Crystal, Case, Method, Remark, Result
surface reaction CH3C(O)CHCCH2* → CH3CCHCCH2* + O* on the Si-terminated PtSi(011) surface (axes b < a < c), -, harmonic transition-state theory on rev-vdW-DF2, this method missed its lab check on barriers; the surface itself rearranges, "log10 of the backward rate constant in s⁻¹ (300 °C, per site at unit coverages) -0.1"
Mo(NH3)Cl2* dissociation to MoCl2* + NH3* on β-Mo2N(001) (Mo/N termination), -, harmonic transition-state theory on rev-vdW-DF2, this method missed its lab check on barriers; the program warned about an electronic state, "log10 of the backward rate constant in s⁻¹ (300 °C, per site at unit coverages) 5.8"
bond scission of adsorbed CH2OH that gives CH2* and OH* on Si-terminated WSi2(112) with the tetragonal crystal structure, -, harmonic transition-state theory on rev-vdW-DF2, this method missed its lab check on barriers; the surface itself rearranges, "log10 of the backward rate constant in s⁻¹ (300 °C, per site at unit coverages) -7.7"
splitting of SiICH3* into co-products CH3* and SiI* on the (110) face of molybdenum, -, harmonic transition-state theory on optB88-vdW//rev-vdW-DF2, "the same calculation in rev-vdW-DF2 missed its lab check on barriers; only an estimate, as no saddle converged; a reactant or product has no intact minimum", "log10 of the backward rate constant in s⁻¹ (300 °C, per site at unit coverages) 2.4"
reaction Ru(CH2CHCH2)2(cod)* → Ru(CH2CHCH2)(CH2CCH2)(cod)* + H* on Ru(0001), "cod: 1,5-cyclooctadiene", harmonic transition-state theory on rev-vdW-DF2, this method missed its lab check on barriers; a bond is so stretched that an adsorbate may be little more than its pieces; it probably has a faster way to split, "log10 of the backward rate constant in s⁻¹ (300 °C, per site at unit coverages) -8.8"
Al(CH3)Br* → AlBr* + CH3* on Al-terminated Al3Ta(110), -, harmonic transition-state theory on rev-vdW-DF2, this method missed its lab check on barriers; the surface itself rearranges; the saddle has no imaginary mode on a rigid slab, "log10 of the backward rate constant in s⁻¹ (300 °C, per site at unit coverages) 11.8"
H transfer from adsorbed CHCHCHCHCH to the Ni/Si-terminated NiSi(010) surface (unit cell with b < a < c) to give CHCHCHCCH* and H*, -, harmonic transition-state theory on optB88-vdW//rev-vdW-DF2, the same calculation in rev-vdW-DF2 missed its lab check on barriers, "log10 of the backward rate constant in s⁻¹ (300 °C, per site at unit coverages) 3.1"
surface reaction SiH4_ads + F_ads → SiH3_ads + HF_ads on Si-terminated C54-TiSi2(111), -, harmonic transition-state theory on r2SCAN+rVV10//rev-vdW-DF2, "the same calculation in rev-vdW-DF2 missed its lab check on barriers; the barrier may be far too high, as the path may not begin at the reactant's lowest pose", "log10 of the backward rate constant in s⁻¹ (300 °C, per site at unit coverages) 5.9"
H2* dissociation to 2 H* on PF3/Rh(111) at a coverage of 3.0 PF3/nm², 1.01 nm² cell, harmonic transition-state theory on r2SCAN+rVV10//rev-vdW-DF2, the same calculation in rev-vdW-DF2 missed its lab check on clean surfaces' barriers; the slab's lower magnetic state isn't used, "log10 of the backward rate constant in s⁻¹ (300 °C, per site at unit coverages) 8.6; log10 of the reaction probability per collision from the gas (300 °C, if the layer doesn't block it) 0.0"
Ti(C6H6)2* → Ti(C6H6)* + C6H6* on Al-terminated γ-TiAl(110), -, harmonic transition-state theory on RPBE//rev-vdW-DF2, may include the slab's own magnetism; the saddle is mainly another motion than the bond's breaking, "log10 of the backward rate constant in s⁻¹ (300 °C, per site at unit coverages) -11.3; log10 of the reaction probability per collision from the gas (300 °C) -17.0"
the reaction SiClI* → SiCl* + I* on Si-terminated tetragonal MoSi2(112), -, harmonic transition-state theory on RPBE//rev-vdW-DF2, the surface itself rearranges, "log10 of the backward rate constant in s⁻¹ (300 °C, per site at unit coverages) 7.8"
the reaction Si2H6* → SiH3SiH2* + H* on Si-terminated CoSi2(111) precovered with 6.3 CH2CHCH2 per nm², 1.12 nm² cell, harmonic transition-state theory on RPBE//rev-vdW-DF2, "the surface itself rearranges; the layer rearranges into a higher form than its reference, and a lower one may exist; the search may have missed a lower arrangement of the layer; the barrier may be too low, as DFT didn't follow the whole path; a lower path may have been missed", "log10 of the backward rate constant in s⁻¹ (300 °C, per site at unit coverages) 4.4"